{"compound": "reaction Mo((CH3)3CN)2(N(CH3)2)2* → Mo((CH3)3CN)2(N(CH3)2)* + N(CH3)2* on Si-terminated tetragonal MoSi2(112) precovered with 4.8 Cl per nm²", "system": "A = 1.65 nm²", "method": "r2SCAN+rVV10//rev-vdW-DF2", "remark": "the same calculation in rev-vdW-DF2 missed its lab check on clean surfaces' barriers; the surface itself rearranges; the layer rearranges into a higher form than its reference, and a lower one may exist", "activation barrier from the adsorbed reactant [eV]": 1.30}
{"compound": "PtAl2", "space_group": "Fm-3m", "system": "C_i defect, energetically preferred kick-out site, C on the Pt site with the Pt atom pushed off-lattice, C coordinated by 5 Al", "method": "DFT (r2SCAN)", "Bader charge of C [e]": -2.86, "Bader volume of C [Å³]": 21.9}
{"compound": "ZrSiO4", "space_group": "I41/amd", "system": "Nb_Zr defect", "method": "DD-RSH-CAM", "remark": "less sure for a partly filled d or f shell; this method missed its lab check", "transition level above valence band (+1/0) [eV]": 4.44, "transition level below conduction band (+1/0) [eV]": 3.55}
{"compound": "the aqueous equilibrium [Ge(H2SiO4)(OH)4]²⁻ + H4SiO4 ⇌ [Ge(H3SiO4)2(OH)4]²⁻", "system": "ligand, in any protonation state: silicate", "method": "r2SCAN-D4/SMD//B3LYP-D4 with 12 explicit outer waters", "remark": "not checked against measurements, and ωB97M-V/SMD's mean absolute error on binding constants is 2.5 log units", "log10 of the equilibrium constant at 25 °C": 0.9}
{"compound": "Ru", "space_group": "P63/mmc", "system": "cobalt as a solute on the (0001) face, (01-19) vicinal, no reconstruction, terraces averaging 10.5 Å in width separated by alternating A- and B-type steps, for the close-packed A-step with a square microfacet, coverage of one Co per 8.1 Å of step, Co adatom in a threefold fcc hollow of the terrace", "method": "DFT (PBEsol)", "height above the unrelaxed terrace [Å]": 1.66, "shortest Co-Ru distance [Å]": 2.34}
{"compound": "bare 4H-SiC(11-20)", "system": "Hf atom (bonded to 4 Cl, and to C of the surface) of intact adsorbed HfCl4, at a coverage of 0.93/nm²", "method": "HSE06 ΔSCF on r2SCAN+rVV10 geometries", "remark": "its lab check passed, but had no case like this; its calibration, in a metal, may not carry over; less sure, as electrons probably drifted into a level that the hole pulls down; less sure for a transition metal in a compound", "core-level Hf 4f7/2 binding energy (from the vacuum level of the adsorbate-free surface, calibrated to one measured line) [eV]": 22.64}
{"compound": "baddeleyite-type HfO2", "system": "nearest-neighbor Sr_Hf–Li_i pair, minimum-energy configuration at every charge state", "method": "hybrid DFT (HSE06)", "remark": "not checked against measurements", "change in formation energy at a hydrostatic volume change of -1.5% (charge -1, Fermi level at the valence band top) [meV]": 317, "change in formation energy at a hydrostatic volume change of +1.5% (charge -1, Fermi level at the valence band top) [meV]": -322, "change in formation energy at -2% biaxial strain in the (001) plane (charge -1, Fermi level at the valence band top) [meV]": 695, "change in formation energy at +2% biaxial strain in the (001) plane (charge -1, Fermi level at the valence band top) [meV]": -653, "change in formation energy at -1% strain under uniaxial stress along [100] (charge -1, Fermi level at the valence band top) [meV]": 159, "change in formation energy at +1% strain under uniaxial stress along [100] (charge -1, Fermi level at the valence band top) [meV]": -167}
{"compound": "diamond cubic Si", "system": "nearest-neighbor Sn_Si–C_i pair, total magnetization (μB): 0 for q = 0, 1 for q = -1", "method": "HISS + one-dimensional multiphonon theory with HSE06 coupling", "remark": "such values missed their lab check badly, and real capture can be far faster", "direct multiphonon capture cross-section at 300 K (electron capture at charge 0) [cm²]": 4.8e-14}
{"compound": "amorphous HfO2 with one added W atom", "system": "charge state +5, ground-state site in each structural model, averaged over models", "method": "DFT (r2SCAN)", "remark": "this method missed its lab check; a learned potential made the glass", "distance from W to its nearest atom [Å]": 1.83}
{"compound": "amorphous indium gallium zinc oxide with an atomic ratio of In:Ga:Zn = 1:1:2", "system": "O atom (bonded to 2 In and 1 Ga; 2.80 Å from the defect) at an O vacancy holding one H (charge -1; as H on metal; the missing O was bonded to 2 In and 2 Zn; nearest metals Zn at 1.9 Å, In at 2.1 Å, Zn at 2.7 Å, In at 3.0 Å and Ga at 3.2 Å)", "method": "LAK on r2SCAN geometries", "remark": "such values missed their lab check; a learned potential made the glass; metals trap two of the electrons, and in HSE06 such forms are almost never as stable as charge +1", "quadrupole coupling C_Q of ¹⁷O [MHz]": 3.75}
{"compound": "the aqueous oxidation of the Si-Si bond of SiH(OH)2-SiH3 (a cluster model of silicon) by H2O2 with HF", "system": "3 further explicit waters, etchant at 1 mol/L, its parts already together, multistep oxidation", "method": "ωB97M-V/SMD//B3LYP-D4", "remark": "this method missed its lab check", "electronic energy of the reactant complex relative to the separated reactants [kJ/mol]": -39.7, "electronic energy of the first transition state relative to the separated reactants (Si-O forms and H transfer) [kJ/mol]": 12.2, "electronic energy of the intermediate relative to the separated reactants (adduct) [kJ/mol]": 6.3, "electronic energy of the second transition state relative to the separated reactants (Si-O forms, Si-Si breaks, O-O breaks and 2 H transfers) [kJ/mol]": 35.0, "electronic energy of the product complex relative to the separated reactants [kJ/mol]": -601.4}
{"compound": "amorphous In-Zn oxide (In:Zn = 1:5)", "system": "O atom (bonded to 4 Zn; 3.27 Å from the defect) at interstitial H (charge -1; as a hydroxyl; nearest metals Zn at 2.4 Å, Zn at 2.5 Å, Zn at 2.7 Å, Zn at 2.8 Å and In at 2.8 Å)", "method": "LAK on r2SCAN geometries", "remark": "such values missed their lab check; a learned potential made the glass; it may ionize in a larger cell; metals trap two of the electrons, and in HSE06 such forms are almost never as stable as charge +1; includes a lasting rearrangement of the glass", "quadrupole coupling C_Q of ¹⁷O [MHz]": 2.35}
{"compound": "GaN (hexagonal, P63mc) with 2.78% Zr occupancy on the Ga site (1.2×10²¹ cm⁻³)", "system": "neutral dopants on a regular lattice, r2SCAN cell of the dopant-free crystal, SOC off", "method": "HSE06 on r2SCAN geometries", "remark": "not checked against measurements", "Fermi level above the conduction band edge (undoped host with as many electrons in rigid bands) [eV]": 1.329, "density of states at the Fermi level (undoped host with as many electrons in rigid bands) [per eV per cm³]": 2e+21}
{"compound": "adsorbed Sn monomer on ML 1T-HfS2", "method": "transition-state theory on r2SCAN+rVV10", "remark": "this method missed its lab check on barriers; may depend on the cell and k-mesh", "rate per path of hopping in the easiest direction (25 °C) [s⁻¹]": 480000, "rate per path of hopping in the easiest direction (100 °C) [s⁻¹]": 1.2e+07, "rate per path of hopping in the easiest direction (250 °C) [s⁻¹]": 4.3e+08, "rate per path of hopping in the easiest direction (400 °C) [s⁻¹]": 3.2e+09}
{"compound": "amorphous Al2O3 film on amorphous InGaZnO4", "system": "N on O's site with added H (charge +5; spin moment 1 μB; 3.7 Å into the amorphous InGaZnO4 from the interface; nearest its centre are O at 0.7 Å, H at 1.0 Å and N at 1.0 Å) in a stack", "method": "PBEsol on HSE06 geometries", "remark": "atoms' shifts narrowly missed their lab check; one small model of the interface; includes a wider rearrangement of the stack; an unsure alignment; atoms move off their sites", "initial-state O 1s binding-energy shift caused by the defect (one atom 3.6 Å from the defect's centre, the lower in value of 2 sorts there) [eV]": 0.67, "initial-state O 1s binding-energy shift caused by the defect (one atom 3.6 Å from the defect's centre, the higher in value of 2 sorts there) [eV]": 0.78, "initial-state In 3d binding-energy shift caused by the defect (one atom 3.6 Å from the defect's centre) [eV]": 0.60, "initial-state Zn 2p binding-energy shift caused by the defect (one atom 3.6 Å from the defect's centre) [eV]": 0.65, "initial-state Ga 2p binding-energy shift caused by the defect (one atom 3.7 Å from the defect's centre) [eV]": 0.71}
{"compound": "TaN", "space_group": "P-6m2", "system": "interstitial platinum diffusion", "method": "PBEsol on r2SCAN geometries", "remark": "not checked against measurements; a lower path may be missing", "migration barrier (within the (001) plane) [eV]": 2.73, "upper bound on the migration barrier (in all three dimensions) [eV]": 4.19, "solution energy at the highest saddle (against bulk Pt) [eV]": 14.82, "migration barrier as a true interstitial, never resting on a host atom's site [eV]": 1.59}
{"compound": "amorphous Ga-Zn-O with Ga:Zn = 2:1", "system": "Ga atom (bonded to 4 O; 3.64 Å from the defect) at interstitial H (charge -1; as a hydroxyl; nearest metals Ga at 2.2 Å, Ga at 2.2 Å, Zn at 2.4 Å, Ga at 2.9 Å and Ga at 3.1 Å)", "method": "LAK on r2SCAN geometries", "remark": "such values missed their lab check; a learned potential made the glass; metals trap two of the electrons", "quadrupole coupling C_Q of ⁷¹Ga [MHz]": 20.1}
{"compound": "zinc-blende SiGe", "space_group": "F-43m", "system": "Hg on Si's site, an ordered alloy, charge -1, spin 1/2, about Cs symmetry, nucleus: Ge with 4 Si at 2.40 to 2.41 Å, 3.82 Å from the atom with the most spin, mean of 2 alike", "method": "PBEsol on HSE06 geometries", "remark": "sensitive to the k-mesh; the isotropic part lacks core polarization", "isotropic ⁷³Ge hyperfine coupling a [MHz]": -7.23, "axial ⁷³Ge hyperfine coupling b (A∥ = a + 2b) [MHz]": -1.81}
{"compound": "GaN in the flat-layer P6_3/mmc-type hexagonal structure (planarity imposed), with Zn on 8.33% and Zr on 8.33% of cation sites", "system": "on a wurtzite-phase (0001) template at +2% epitaxial strain, single quasirandom Ga40Zn4Zr4N48 supercell", "method": "HSE06 on r2SCAN+rVV10 geometries", "remark": "not checked against measurements", "energy relative to the wurtzite film [meV per formula unit]": 362.6}
{"compound": "aqueous conversion of [MoO(H3SiO4)(OH)2(H2O)2] (distorted octahedral, doublet, ligand bound by 1 O, protonated at O ×3) to [MoO(H3SiO4)(OH)2(H2O)] (trigonal bipyramidal, doublet, ligand bound by 1 O, protonated at O ×3)", "system": "balanced by liquid water; ligand, in any protonation state: silicate", "method": "ωB97M-V/SMD//B3LYP-D4 with no outer waters", "remark": "not checked against measurements", "standard Gibbs energy change at 25 °C [kJ/mol]": -6.1}
{"compound": "Ti substituting for Al at the Σ5 (310)[001] symmetric tilt grain boundary in θ-CuAl2", "system": "1.1 solute atoms/nm²", "method": "RPBE", "remark": "not checked against measurements; may include another fault beside the boundary", "segregation energy from the same sort of site in bulk CuAl2 (negative if bound) (most stable site) [eV]": -0.41}
{"compound": "InAs:Sb (F-43m, [Sb] = 1.1×10²¹ cm⁻³, 6.25% of the As sublattice)", "system": "ordered doping with neutral centers, lattice parameters constrained to undoped r2SCAN+rVV10 values, excluding spin-orbit coupling", "method": "HSE06 on r2SCAN geometries", "remark": "this method missed its lab check", "theoretical change in the band gap on doping (between the host-like band edges) [eV]": 0.033}
{"compound": "amorphous Ni50Ta50 with one added Sb atom", "system": "atom relaxed after insertion at the largest voids, unweighted mean over sites", "method": "PBEsol on r2SCAN geometries", "remark": "not checked against measurements; a learned potential made the glass; other atoms move most in some hops", "solution energy at the easiest hop's saddle (against bulk Sb) [eV]": 2.45}
{"compound": "one N atom on free-standing 1H-MoS2 monolayer containing one O_S substitution in the upper S sublayer", "method": "r2SCAN+rVV10", "remark": "barely checked against measurements", "binding energy (at its deepest site, against the free atom, positive if bound) [eV]": 1.26}
{"compound": "gas-phase protolysis Ru(acac)3 + HCl → Ru(acac)2Cl + Hacac", "system": "Hacac: acetylacetone (enol), acac: acetylacetonate", "method": "transition-state theory with Eckart tunneling on ωB97M-V//ωB97X-D3(BJ)", "remark": "this method missed its lab check on rates", "log10 of the reaction probability per collision (100 °C, high-pressure limit)": -15.3, "log10 of the reaction probability per collision (200 °C, high-pressure limit)": -13.0, "log10 of the reaction probability per collision (300 °C, high-pressure limit)": -11.6, "log10 of the reaction probability per collision (400 °C, high-pressure limit)": -10.5}
{"compound": "amorphous indium gallium zinc oxide with an atomic ratio of In:Ga:Zn = 4:2:3", "system": "O atom (of those within 4 Å) whose 1s level changes most at an O vacancy holding one H (charge -1; with two electrons trapped on metals)", "method": "r2SCAN ΔSCF", "remark": "not checked against measurements; a learned potential made the glass; without the cell's charged background, about 0.2 eV higher per unit of positive charge; most sites may ionize in a larger cell; some sites include a lasting rearrangement of the glass; most sites are probably less stable than at charge +1", "core-level O 1s binding-energy shift (relative to its element's mean in the defect-free film, mean over 23 sites) [eV]": -0.48, "core-level O 1s binding-energy shift (relative to its element's mean in the defect-free film, lowest of 23 sites) [eV]": -1.69, "core-level O 1s binding-energy shift (relative to its element's mean in the defect-free film, highest of 23 sites) [eV]": 0.60, "core-level O 1s binding-energy shift (relative to its element's mean in the defect-free film, mean over the 3 sites where it's bonded to 2 In, 1 Ga and 1 Zn) [eV]": -0.20, "core-level O 1s binding-energy shift (relative to its element's mean in the defect-free film, mean over the 5 sites where it's bonded to 3 In) [eV]": -0.94, "core-level O 1s binding-energy shift (relative to its element's mean in the defect-free film, mean over the 3 sites where it's bonded to 1 In, 1 Ga and 1 Zn) [eV]": -0.48}
{"compound": "amorphous indium gallium zinc oxide with an atomic ratio of In:Ga:Zn = 2:1:1", "system": "O atom (neighbours Ga at 1.90 Å (which has 3 O), Zn at 1.91 Å (4 O), In at 2.12 Å (5 O); 2.48 Å from the defect) at an O vacancy holding one H (charge -1; as H on metal; the missing O was bonded to 1 In, 1 Ga and 1 Zn; nearest metals Ga at 1.5 Å, In at 1.8 Å, Zn at 2.1 Å, In at 3.6 Å and In at 3.6 Å)", "method": "LAK ΔSCF on r2SCAN geometries", "remark": "not checked against measurements; a learned potential made the glass; it may ionize in a larger cell; metals trap two of the electrons, and in HSE06 such forms are almost never as stable as charge +1; without the cell's charged background, about 0.2 eV higher per unit of positive charge", "core-level O 1s binding-energy shift (relative to its element's mean in the defect-free film) [eV]": -0.69}
{"compound": "amorphous In-Ga-O with In:Ga = 1:2", "system": "O atom (bonded to 3 In and 1 Ga at 2.10 to 2.28 Å), defect-free quenched configuration #4", "method": "DFT (r2SCAN)", "remark": "such values missed their lab check; a learned potential made the glass", "quadrupole coupling C_Q of ¹⁷O [MHz]": 3.65, "field-gradient asymmetry η": 0.61}
{"compound": "SiO2 glass with six Si atoms per OH group (represented by Si36O75H6)", "system": "reaction Si-O + H2S → Si-SH + H-O of one molecule with one Si-O bond, one site chosen for a low-lying TS, d(Si–O) = 1.61 Å, ∠Si–O–Si = 140°, 4 O on the attacked Si, 2 Si on the leaving O", "method": "transition-state theory on r2SCAN+rVV10", "remark": "not checked against measurements; the glass is a bond-switching model; may be several orders of magnitude too high; the highest of 2 saddles; rough, as the saddle's unstable mode wasn't resolved; no tunnelling or back reaction", "log10 of the rate constant in s⁻¹ (once the molecule is beside the bond, 25 °C)": -16.6, "log10 of the rate per bond in s⁻¹ (in equilibrium with the gas at 1 bar, 25 °C)": -16.7}
{"compound": "layered hexagonal (held flat) AlN with P on 2.08% of the anion sites", "system": "σ = 0, Al48PN47 supercell", "method": "DFT (PBEsol)", "remark": "not checked against measurements", "energy relative to the wurtzite phase [meV per formula unit]": 209.3}
{"compound": "hexagonal La2O3", "space_group": "P-3m1", "system": "nearest-neighbor N_O–Y_La pair, charge 0, spin 1/2, on the O site with 6 La at a mean 2.73 Å, about Cs symmetry, nucleus: Y with 6 O at 2.24 to 2.73 Å and 1 N at 2.69 Å, part of the defect, 2.69 Å from the atom with the most spin", "method": "PBEsol on HSE06 geometries", "remark": "the isotropic part lacks core polarization", "isotropic ⁸⁹Y hyperfine coupling a [MHz]": 4.44, "axial ⁸⁹Y hyperfine coupling b (A∥ = a + 2b) [MHz]": -0.40}
{"compound": "HCN adsorbed on Pt(111)", "method": "rev-vdW-DF2", "remark": "this method missed its lab check on binding energies", "harmonic free energy of adsorption at 10 Pa (200 °C) [eV]": 0.09, "harmonic free energy of adsorption at 10 Pa (300 °C) [eV]": 0.33, "harmonic free energy of adsorption at 10 Pa (400 °C) [eV]": 0.58}